According to the Wannier-Mott model (on r2SCAN's masses and permittivity), Mg3Al3N5 in R3m has a binding energy of the exciton by the Wannier-Mott model of 0.146 eV and a radius of the exciton by the Wannier-Mott model of 11.1 Å. At the the Wannier-Mott model (on r2SCAN's masses and permittivity) level, NaSrCaGeN3 in C2/m shows a binding energy of the exciton by the Wannier-Mott model of 0.148 eV and a radius of the exciton by the Wannier-Mott model of 9.7 Å.